Simulation summary

Q: What does r2SCAN give for FeIr3P4Y2 (P-4m2, no. 115)?
A: The sizes of spin moments (with spin-orbit coupling, Fe) is 2.37 μB.

Q: What does r2SCAN+rVV10 shifted to the HSE06 gap give for Pb2S6SrU (R3, no. 146)?
A: The refractive index at 589 nm (across c) is 3.14 and the refractive index at 589 nm (along c) is 3.04.